Calculations on CoSI in C2/m with GW (G0W0@PBEsol) yield a calculated bandgap energy of 0.7 eV.
Calculations on In_Pd in NiPdScSi3 in #12 (site fraction 1/8) with r2SCAN+SOC yield a density of electronic states g(E) within roughly 0.4 eV on either side of the Fermi level of 0.348 states/eV per atom.
With EV93, we obtain for CaYAgAl in F-43m a calculated bandgap energy of 0.0 eV.
With DD-PBE0, we obtain for B_Si in O5SiZn2 in #44 (site fraction 1/4) a calculated widest band gap in the vicinity of the Fermi level of 4.044 eV, a calculated HOMO-LUMO gap of 1.083 eV, a cell spin magnetic moment of 1 Bohr magnetons and a maximum spin magnetic moment on a single atom of 0.395 Bohr magnetons.